Calculated properties

V2CrO3F6 (Cc) was studied in DFT-r2SCAN, where its net magnetization equals 0.33 μB per atom.
Within MACE-MPA-0 (machine-learned potential), B4Fe3Ni (No. 44) (-1% uniaxial strain along [001]) is found to have an atomic volume of 7.8 Å³/atom.
Within DFT-PBEsol, GeO8Si3 (No. 5) is found to have a minimum first-shell coordination distance d_min of Si of 1.618 Å and a longest Si–neighbour distance in the first coordination sphere of 1.630 Å.
Within DFT-PBE, a sheet of MoSSe (+0.8% uniaxial strain in its plane, at right angles to a shortest lattice vector) is found to have a calculated band gap Eg of 1.48 eV.
Within DFT-r2SCAN, CuAu-ordered AlGaAs2 (P-4m2) (-0.5% uniaxial strain along [100]) is found to have a calculated band gap Eg of 1.42 eV.
BaO6PbSn2 (No. 38) (-3% biaxial strain in the (100) plane) was studied in DFT-r2SCAN, where its cell parameter a equals 8.390 Å, its b-axis length equals 5.639 Å, its lattice constant c equals 5.669 Å, its crystal density equals 8.395 g/cc, its mean distance to the closest neighbouring atom equals 2.142 Å and its minimum first-shell coordination distance d_min of Pb equals 2.465 Å.
When CdTe (F-43m) is measured, the Poisson's ratio is 0.4 and the Debye temperature is 160 K (calorimetric, limit T to 0 K). When CdTe (zincblende, F-43m) is measured, the longitudinal speed of sound is 3.4 km/s (300 K) and the transverse speed of sound is 1.7 km/s (300 K). Within MACE-MPA-0+D3(BJ) (machine-learned potential), cinnabar-type CdTe is found to have a C44 of 18.57 GPa, a ν_VRH of 0.337, a longitudinal sound velocity vl (polycrystalline) of 3.325 km s⁻¹, a polycrystalline shear wave velocity of 1.648 km s⁻¹ and a Debye temperature (elastic) of 175.9 K.
In the lab, Ir (fcc, Fm-3m) at ambient pressure shows a band gap of 0 eV (a metal, no gap). fcc Ir (No. 225) (at 4.5 GPa) was studied in DFT-PBE, where its calculated band gap Eg equals 0.00 eV.
In2O (No. 224) was studied in DFT-PBE, where its atomic volume equals 23.0 Å³/atom.
Co4GaGeMn2 (No. 166) was studied in DFT-PBE (remark: doubtful: it includes the strain energy of another functional's geometry), where its formation energy from the elements equals -0.25 eV per atom.
Al2As3B (No. 156) (on the lattice of Ga2BAs3) was studied in DFT-PBE, where its calculated band gap Eg equals 0.31 eV.
ZrTi7N8 (P2/m) (+2.4% uniaxial strain along [001]) was studied in GFN1-xTB (tight binding), where its atomic volume equals 9.3 Å³/atom.